First-principles data

Compound & Space group & Case & Functional & Remark & Result \\
\hline
Ge & - & Sb–F complex (Sb$_{Ge}$–F$_{i}$), at the measured lattice, charge 0, atom: F with 1 Sb at 2.31 Å and 9 Ge at 2.49 to 2.92 Å, part of the defect & HSE06 ΔSCF on r2SCAN geometries & such values missed their lab check, which had only other elements; one k-point can split like atoms by about 0.3 eV & F 1s XPS chemical shift vs. interstitial F (q = -1) 0.53 eV \\
4H-SiC & P63mc & Be on Si's site next to Cl on C's site, in its lowest form at each charge & r²SCAN & not checked against measurements & P$_{min}$ (q = +1, E$_F$ at VBM), lowest principal value of the elastic dipole tensor P$_{ij}$ (P > 0 for expansion) 6.8 eV; median eigenvalue of P$_{ij}$ for q = +1 and E$_F$ = E$_v$ (positive = lattice expansion) 11.2 eV; P$_{max}$(q = +1, E$_F$ = E$_{VBM}$), largest eigenvalue of the elastic dipole tensor (positive = expansion) 12.0 eV \\
ordered In$_{0.5}$Ga$_{0.5}$As & - & In recoil, CuAu-ordered zinc blende structure, bonded to 4 As, 144-atom cell at 0 K, kicked along [-0.48 -0.73 1], 14° from pointing at a bonded neighbour, on a line that passes 0.6 Å from the As atom 2.5 Å ahead & r2SCAN molecular dynamics & - & peak kinetic energy of the most energetic secondary recoil for a primary recoil of 6.91 eV 4.1 eV; peak kinetic energy of the most energetic secondary recoil for a primary recoil of 8.29 eV 5.0 eV; peak kinetic energy of the most energetic secondary recoil for a primary recoil of 9.95 eV 6.1 eV; peak kinetic energy of the most energetic secondary recoil for a primary recoil of 10.9 eV 6.8 eV; peak kinetic energy of the most energetic secondary recoil for a primary recoil of 11.9 eV 7.5 eV \\
glassy WO$_3$ & - & reaction W-O + H2O → W-OH + H-O of one molecule with one W-O bond, at one 2.06 Å bond picked for a low transition state, with the attacked W bonded to 6 O, and the leaving O to 2 W at an angle of 105° to the bond & rev-vdW-DF2 on r2SCAN+rVV10 geometries & the same calculation in r2SCAN+rVV10 missed its lab check on reaction energies; a learned potential made the glass; other bonds change too; its cells are open ones, with large voids; the search is unsure in glasses with a metal; the molecule falls apart with no barrier; includes a lasting rearrangement of the glass & ΔE$_{rxn}$ (vs. free molecule + empty glass, negative = favourable) -0.66 eV \\
amorphous In-Ga-Zn oxide (In:Ga:Zn = 5:1:6) & - & O atom (bonded to 2 In and 2 Zn; 3.03 Å from the defect) at an O vacancy with one H 3.7 Å away (charge -1; as H on metal; the missing O was bonded to 2 In and 2 Zn; the metals nearest to the vacant site are Zn at 1.8 Å, In at 2.0 Å, Zn at 2.3 Å, In at 2.7 Å and In at 3.4 Å) & HSE06 on r2SCAN geometries & such values missed their lab check; a learned potential made the glass; it may ionize in a larger cell; metals trap two of the electrons, and in HSE06 such forms are almost never as stable as charge +1 & ¹⁷O quadrupolar coupling constant C_Q -2.20 MHz \\
Ru(CH3C(CH)C(CH2)CH3) adsorbed on Ru/Si-terminated CsCl-type RuSi(110) precovered with 14.4 Si per nm² & - & 0.97 nm² cell & optB88-vdW//rev-vdW-DF2 & the same calculation in rev-vdW-DF2 missed its lab check on clean surfaces; the surface itself rearranges; an adsorbed state may be short-lived & formation energy, ΔE$_{form}$, using solid Ru, CH$_4$ gas and H$_2$ gas as references 4.47 eV \\
β-Ga$_2$O$_3$ & C2/m & F–vacancy complex (F$_{O}$–V$_{Ga}$), charge 0, spin 1, on the Ga site with 4 O at a mean 1.84 Å and the O site with 3 Ga at a mean 1.91 Å, about C1 symmetry, nucleus: F with 2 Ga at 1.95 to 1.97 Å, part of the defect, 7.39 Å from the atom with the most spin & PBEsol on HSE06 geometries & - & integrated spin magnetization in the atom's Voronoi volume 0.001 electrons \\
O diffusion along the coincidence interface of Rh(111) with N-terminated WC-type TaN(0001) & - & matched at 16:13 surface cells, rotated by 13.9°, TaN strained by 1.5% and 1.5% & r²SCAN & this method missed its lab check; an idealized interface & sum of migration energy along [$\bar{1}$01] and any defect formation energy 2.27 eV; sum of migration energy along [1$\bar{2}$1] and any defect formation energy 2.27 eV; activation energy difference relative to bulk diffusion, along the easiest direction 0.75 eV; difference between grain-boundary and bulk activation energies plus segregation energy (lowest-barrier direction) -0.62 eV \\
Zn_Ti defect at a depth of 4.2 Å in Si-terminated C49-TiSi$_2$(021) & - & axes a < c < b & BEEF-vdW on rescaled rev-vdW-DF2 geometries & the same calculation in rev-vdW-DF2 missed its lab check on pure metals; the real surface would probably be partly covered by its own adatoms & Zn_Ti defect formation energy with chemical potentials from solid Zn and solid Ti 4.04 eV \\
decomposition of Si$_3$H$_8$* to SiH$_3$SiH$_2$SiH$_2$* + H* over Ni/Si-terminated NiSi(111) in the presence of preadsorbed atomic chlorine (6.9 atoms/nm²) & - & 1.16 nm² cell & harmonic transition-state theory on optB88-vdW//rev-vdW-DF2 & the same calculation in rev-vdW-DF2 missed its lab check on clean surfaces' barriers; any barrier to entering the layer is left out & log10 γ (reaction probability per gas-phase collision with the surface, no blocking by the layer, 300 °C) -3.6 \\
gaseous Re(OH)3 & - & name: trihydroxorhenium & binary-encounter-Bethe (BEB) theory on G0W0 levels//ωB97X-D3(BJ) & not checked against measurements & electron-impact ionisation rate coefficient for Maxwellian electrons at kT = 2 eV 8.1e-16 m³/s; electron-impact ionisation rate coefficient for Maxwellian electrons at kT = 3 eV 4.5e-15 m³/s; electron-impact ionisation rate coefficient for Maxwellian electrons at kT = 5 eV 2.2e-14 m³/s; electron-impact ionisation rate coefficient for Maxwellian electrons at kT = 10 eV 9.5e-14 m³/s \\
molybdenum silicide (Mo$_3$Si) & Pm$\bar{3}$n & Na-for-Si substitution & PBEsol on r2SCAN geometries & not checked against measurements & dissolution energy of Na with elemental bulk Na and Si as reference states 4.98 eV \\
monoclinic ZrO2 & P21/c & Ge on Zr's site next to interstitial F, charge 0, spin 1/2, about C1 symmetry, nucleus: O with 3 Zr at 2.06 to 2.14 Å, 2.49 Å from the atom with the most spin & r2SCAN on HSE06 geometries & a lower, rearranged state exists & ¹⁷O quadrupole coupling constant -0.91 MHz; integrated spin magnetization in the atom's Voronoi volume 0.043 electrons \\
CF$_2$O(a) → CF$_2$(a) + O(a) on the Pt(111) facet & - & - & r2SCAN+rVV10//rev-vdW-DF2 & not checked against measurements & reaction energy with each species adsorbed separately 0.11 eV \\
N_O-F complex near the a-Al$_2$O$_3$/a-InGaZnO$_4$ interface & - & 2.5 Å into the amorphous InGaZnO4 from interface 1 & HSE06 & one site in one model; includes a wider rearrangement of the stack; an unsure charge correction; not checked against measurements & F binding energy relative to interstitial F 6.3 Å into a-InGaZnO$_4$, positive if bound, E$_F$ at the VBM of a-InGaZnO$_4$ 0.56 eV; E$_{bind}$ (> 0 if bound) relative to interstitial F 6.3 Å into amorphous InGaZnO$_4$, E$_F$ at mid-gap (a-InGaZnO$_4$) 0.56 eV; F binding energy relative to interstitial F 6.3 Å into a-InGaZnO$_4$, positive if bound, E$_F$ at the CBM of a-InGaZnO$_4$ 0.44 eV \\
iridium oxide (IrO$_2$) & P4$_2$/mnm & rutile-type structure, in shear on (001) along [010], other stresses relaxed & r²SCAN & run without spin, though a magnetic state lies lower at the highest stress & ε$_⊥$ (normal to the slip plane) at shear strain γ = 21% -0.7 %; ε$_⊥$ (normal to the slip plane) at shear strain γ = 24.5% -0.8 %; ε$_⊥$ (normal to the slip plane) at shear strain γ = 28% -1.0 %; ε$_⊥$ (normal to the slip plane) at shear strain γ = 31.5% -1.3 %; ε$_⊥$ (normal to the slip plane) at shear strain γ = 35% -1.8 %; ε$_⊥$ (normal to the slip plane) at shear strain γ = 35.9% -2.0 % \\
Si–N bond cleavage in SiF$_3$-N(CH$_3$)SiH$_3$ (a cluster model of SiCN) by H$_3$PO$_4$ in aqueous solution & - & 3 further explicit waters, etchant at 1 mol/L, associative path & ωB97M-V/C-PCM//B3LYP-D4 & this method missed its lab check; no saddle was found, so a constrained structure stands in for it & G(TS4) − G(separated reactants) for Si–N cleavage with H transfer at 25 °C 18.3 kJ mol⁻¹ \\
H$_3$PO$_4$-mediated Si–N bond cleavage in the Si(NH$_2$)$_2$(OH)-NHSiH$_3$ cluster model of SiN_x in water & - & no further explicit waters, etchant at 1 mol/L, associative path & ωB97M-V/SMD//B3LYP-D4 & this method missed its lab check & electronic energy of the entrance-channel complex relative to the separated-reactant asymptote -88.9 kJ mol⁻¹; TS1 electronic energy relative to infinitely separated reactants (Si-O bond forming, H transferring) -76.9 kJ mol⁻¹; relative electronic energy of the first intermediate (adduct, separated reactants = 0) -150.5 kJ mol⁻¹; INT2 (adduct) electronic energy relative to infinitely separated reactants -114.0 kJ mol⁻¹; third-step (H transfer) transition-state electronic energy relative to the reactants at infinite separation -99.1 kJ mol⁻¹; electronic energy change from the isolated reactants to intermediate 3 (adduct) -130.4 kJ mol⁻¹ \\
amorphous Ga-Zn oxide (Ga:Zn = 1:5) & - & Zn atom (neighbours O at 1.90, 1.95 and 1.99 Å; nearest metal Zn at 2.82 Å; 2.63 Å from the defect) at interstitial H (charge +1; as a hydroxyl; nearest metals Zn at 2.4 Å, Zn at 2.5 Å, Zn at 2.6 Å, Zn at 2.6 Å and Ga at 2.8 Å) & r²SCAN & such values missed their lab check; a learned potential made the glass & nuclear quadrupole coupling constant C_Q of ⁶⁷Zn 42.0 MHz; η$_Q$ 0.43 \\
decomposition of adsorbed CNH$_2$ to adsorbed NH$_2$ and adsorbed atomic carbon on Si-terminated Mo$_5$Si$_3$(110) & - & - & r2SCAN+rVV10//rev-vdW-DF2 & the same calculation in rev-vdW-DF2 missed its lab check & energy barrier for the surface reaction from the adsorbed initial state 1.87 eV \\
Mo-segregated Cu(111)/wz-AlN(000$\bar{1}$) coincidence interface, N-terminated & - & one solute atom per 0.72 nm², matched at 13:9 surface cells, rotated by 13.9°, AlN strained by -2.2% and -2.2% & r²SCAN & this method missed its lab check; an idealized interface, with no sites tried inside the AlN; the cell's two interfaces act on each other across the thin layer; the fracture surfaces are metastable; the conductor would break within itself first & Rice-Wang change in work of separation per solute atom, solute on the Cu fracture surface (negative if embrittling) 0.55 eV; Δ(2γ_int), solute on the Cu fracture surface 0.12 J/m2 \\
isolated Mg atom on TiN(111) precovered with 1 ML of NH at the next-layer N positions & - & unreacted with the surface & r2SCAN+rVV10 & this method missed its lab check; an idealized termination & energy released on adsorbing a free atom from vacuum (positive if exothermic) 1.67 eV \\
indium gallium oxide (amorphous, 2 In per 1 Ga) & - & Ga atom (bonded to 4 O; 2.32 Å from the defect) at interstitial H (charge -1; as H on metal; nearest metals In at 1.9 Å, In at 1.9 Å, Ga at 2.3 Å, In at 3.2 Å and Ga at 3.3 Å) & r²SCAN & such values missed their lab check; a learned potential made the glass; usually not the lowest form at this charge; the sign means little, as η is near 1 & ⁷¹Ga C_Q 13.1 MHz; η$_Q$ 0.97 \\
amorphous Ga-Zn oxide (Ga:Zn = 1:1) & - & Ga atom (with a share of the trapped electrons; neighbours O at 1.82, 1.87 and 1.99 Å; nearest metal Zn at 2.62 Å; 1.5 Å from the defect) at an O vacancy with one H 2.2 Å away (charge -1; as H on metal; the missing O was bonded to 1 Ga and 3 Zn; the metals nearest to the vacant site are Ga at 1.5 Å, Zn at 1.7 Å, Zn at 1.8 Å, Zn at 2.0 Å and Ga at 3.3 Å) & LAK ΔSCF on r2SCAN geometries & not checked against measurements; a learned potential made the glass; metals trap two of the electrons; without the cell's charged background, about 0.2 eV higher per unit of positive charge & ΔBE(Ga 2p) relative to the Ga mean in the defect-free film -0.53 eV \\